We ran r2SCAN meta-GGA on Hf3Se4(12-31) [P6_3/m] and found that its surface energy is 0.79 J/m2.
We ran DFT (PBEsol) on AlHfSiZr(111) [Amm2] and found that its surface energy is 1.91 J/m2.
When Ag5InSn(22-1) [C2/c] is calculated with r2SCAN meta-GGA, the surface energy is 0.80 J/m2.
We ran r2SCAN meta-GGA on cubic rhenium trioxide(211) [Pm-3m] and found that its surface energy is 0.88 J/m2.
When C3ReW2(21-30) [P-6m2] is calculated with r2SCAN meta-GGA, the surface energy is 3.79 J/m2.
When the (10-17) surface of Na5LiAl2F12 [R3] is calculated with r2SCAN meta-GGA, the surface energy is 0.56 J/m2.
We ran r2SCAN meta-GGA on the (11-20) surface of HoOs3IrP12 [R-3] and found that its surface energy is 1.81 J/m2.
When O3Rb2Sn2(01-15) [R-3m] is calculated with r2SCAN meta-GGA, the surface energy is 0.43 J/m2.
When lutetium borate(10-12) [P6_3/m] is calculated with r2SCAN meta-GGA, the surface energy is 0.97 J/m2.
When S2Te7(010) [C2] is calculated with r²SCAN+rVV10, the surface energy is 0.26 J/m2.
When Fe4O7Sr(2-1-12) [P-31c] is calculated with r2SCAN meta-GGA, the surface energy is 1.15 J/m2.
We ran DFT (PBEsol) on AlCu2Sr(0001) [P6_3/mmc] and found that its surface energy is 0.86 J/m2.
When the (010) surface of Cu3PSe2S2 [Pmn21] is calculated with r²SCAN+rVV10, the surface energy is 0.46 J/m2.
We ran r2SCAN meta-GGA on B6Mg2Ti(0001) [P6/mmm] and found that its surface energy is 1.92 J/m2.
We ran r²SCAN+rVV10 on AsCs3Te3(210) [C2/c] and found that its surface energy is 0.24 J/m2.
When IrRhS3(10-14) [R-3] is calculated with r²SCAN+rVV10, the surface energy is 1.55 J/m2.